Simulation summary

* Sn3Si6C (Imm2, no. 44), +1% biaxial strain in (001), no Poisson relaxation: r2SCAN meta-GGA nearest-neighbor distance averaged over all atoms 2.361 Å, shortest bond length from Sn to its first coordination sphere 2.320 Å, maximum distance from Sn to its first-shell neighbors 2.578 Å
* PtSnSe3 (C2/m, no. 12), [100]–[010] shear strain: +1.8%: r2SCAN+rVV10 nearest-neighbor distance averaged over all atoms 2.487 Å, shortest bond length from Se to its first coordination sphere 2.460 Å, maximum distance from Se to its first-shell neighbors 2.586 Å